First-principles data

formula & symmetry & system & theory & remark & result \\
\hline
Nb$_2$Pt & C2/m, No. 12 & - & r2SCAN & - & unit-cell edge length a 4.172 Å; b 3.763 Å; c 6.787 Å; density 12.47 g/cm³; average nearest-neighbour interatomic distance 2.803 Å; average distance d$_{avg}$ from Pt to the 12 nearest atoms 2.852 Å \\
AlB2-type tantalum diboride & - & O$_\text{B}$, 1-in-16 replacement & r2SCAN & doubtful & energy of substitution 0.74 eV \\
Ba$_8$Mg$_2$InSn & I4/mmm, No. 139 & - & PET-MAD-S 1.6 (machine-learned potential) & - & isotropic shear modulus μ (Hill approximation) 7.86 GPa; isotropic Young's modulus in the Voigt–Reuss–Hill (VRH) scheme 19.44 GPa; maximum zone-centre vibrational frequency of the computational cell 157.0 cm-1; formation energy referenced to the P4/mmm phases of Ba$_4$MgIn and Ba$_4$MgSn -5.366 meV atom⁻¹; Hill-averaged Poisson ratio 0.237; isotropic aggregate V$_P$ 2.405 km/s \\
InGa$_3$Al$_4$Sb$_8$ & C2, No. 5 & - & HSE06 & - & calculated bandgap energy 1.00 eV \\
Sn$_5$Se$_6$ & C2/m, No. 12 & (010) slab, film thickness 6.1 Å & HSE06 & - & work function φ 4.59 eV \\
La$_2$AgGa$_2$ & C2/m, No. 12 & neutral V$_\text{Ga}$ (9-fold site), pure-element reservoirs, 30-atom supercell & PBEsol & - & E$_f$ 1.88 eV \\
La$_5$FeAg$_2$ & - & (010)-cut slab, ca. 12 Å thick, in the ordered crystal's own setting, outermost La sites occupied by Ce & PBEsol & - & average DOS within approximately ±0.2 eV of the Fermi level 1.898 states/eV per atom \\
Sc$_{10}$Ga$_3$Bi$_3$ & P$\bar{6}$2m, No. 189 & neutral Bi$_\text{i}$, pure-element reservoirs, 32-atom supercell & SOGGA & doubtful: it includes the strain energy of another functional's geometry & E$_f$ -0.89 eV \\
Ag2CuInSe4 & I-42m & - & r2SCAN & - & unit-cell edge length a 7.219 Å; c 7.030 Å; density 6.436 g/cm³; average nearest-neighbour interatomic distance 2.502 Å; shortest nearest-neighbor distance 2.412 Å \\
MgPb$_4$S$_4$Se & Imm2, No. 44 & (100) slab, film thickness 4.1 Å & LDA & - & surface energy 0.45 J/m2 \\
LiSr$_4$B$_3$N$_6$ & Im$\bar{3}$m, No. 229 & neutral V$_\text{N}$, 28 atoms per supercell & TM & - & calculated largest eigenvalue gap in the neighborhood of the Fermi level 2.246 eV; calculated occupied-unoccupied gap 0.000 eV \\
Ti$_5$Al$_2$N$_3$ & R$\bar{3}$m, No. 166 & neutral Ti$_\text{i}$, 40 atoms per supercell & r2SCAN & - & average DOS within approximately ±0.4 eV of the Fermi level 0.464 states/eV per atom \\
CsTaP2O8 & C2/m & - & r2SCAN & - & unit-cell edge length a 8.735 Å; b 5.247 Å; c 8.881 Å \\
Ti$_{13}$Si$_3$ & Pmm2, No. 25 & neutral V$_\text{Ti}$ (site 7 of 9), 32 atoms per supercell & SOGGA & - & average DOS within approximately ±0.4 eV of the Fermi level 1.160 states/eV per atom \\
IrRh$_2$In$_4$ & - & (10$\bar{1}$1)-cut slab, ca. 8 Å thick, in the ordered crystal's own setting, outermost In sites occupied by Al & LDA & - & work function φ 4.24 eV \\
BiSb$_3$Te$_6$ & - & (010)-cut slab, approximately 8 Å thick, indexed in the unit cell of the ordered structure & HSE06 & - & calculated bandgap energy 1.04 eV \\
TaNbMoP3 & Cm & neutral P vacancy (next to 3 Mo, 2 Nb and 1 Ta), 36-atom cell & r2SCAN & - & mean radial shift ⟨Δr⟩ of the defect's first neighbours (negative if inward) 0.019 Å; displacement d$_{max}$ of the most displaced host atom 0.103 Å \\
orthorhombic yttrium orthoaluminate & - & Hg$_\text{Al}$, 1-in-8 replacement & HSE06 & - & energy of substitution 10.97 eV \\
Mg$_{14}$ZnSi & P$\bar{6}$m2, No. 187 & neutral V$_\text{Mg}$ (next to 10 Mg and 2 Si), pure-element reservoirs, 32-atom supercell & r2SCAN & - & E$_f$ 0.69 eV \\
UBiTe & P4/nmm, No. 129 & - & PET-OMat-S (machine-learned potential) & - & cell volume per atom 30.0 Å^3/atom \\
Mn$_3$Sb$_2$ & R$\bar{3}$m, No. 166 & - & vdW-DF-cx+SOC & - & net magnetization 1.19 μB/atom \\
VCr$_2$Mn & F$\bar{4}$3m, No. 216 & (110) slab, film thickness 10.0 Å & r²SCAN+rVV10 & doubtful: the run may have ended in a false, metastable or unconverged electronic or spin state & work function φ 4.81 eV \\
In$_2$Al$_5$P$_5$As$_2$ & R3m, No. 160 & neutral V$_\text{As}$ (site 2 of 2), pure-element reservoirs, 42-atom supercell & HSE06 & doubtful: it includes the strain energy of another functional's geometry & E$_f$ 4.67 eV \\
Ca2InGaN2 & P4mm & - & r²SCAN+SOC & - & average DOS within approximately ±0.4 eV of the Fermi level 0.098 states/eV per atom \\
MgZr$_6$Bi$_2$ & P$\bar{6}$2m, No. 189 & (10$\bar{1}$0) slab, film thickness 13.5 Å & r²SCAN+SOC & doubtful: it includes the strain energy of another functional's geometry & surface energy 1.40 J/m2 \\
VIr$_4$Ga$_3$ & C2/m, No. 12 & Hg$_\text{Ga}$ (next to 8 Ir and 4 V), 1-in-12 replacement & LDA & doubtful: it includes the strain energy of another functional's geometry & energy of substitution 1.65 eV \\
BiGaO$_3$ & Pmc2$_1$, No. 26 & - & r²SCAN+rVV10 & - & formation enthalpy -1.73 eV atom⁻¹ \\
Li6NCl3 & P-3m1 & Se substituting for Cl (site 1 of 2), 1 in 12 & HSE06 & - & calculated occupied-unoccupied gap 0.000 eV \\
Sc$_5$Fe$_2$Cu & Fmmm, No. 69 & - & vdW-DF-C09 & - & average DOS within approximately ±0.4 eV of the Fermi level 1.158 states/eV per atom \\
TiAl3-type Pd3In & I4/mmm & Au substituting for Pd (site 1 of 2), 1 in 24 & PBEsol & - & average DOS within approximately ±0.4 eV of the Fermi level 0.511 states/eV per atom \\
AgAl$_4$ & I4/mmm, No. 139 & (101) slab, film thickness 8.5 Å & r2SCAN & - & surface energy 1.01 J/m2 \\
ordered Ba$_{0.5}$Ca$_{0.5}$Au$_5$ & Pmmm, No. 47 & neutral V$_\text{Au}$ (site 2 of 5), 24 atoms per supercell & LDA & - & average DOS within approximately ±0.4 eV of the Fermi level 0.359 states/eV per atom \\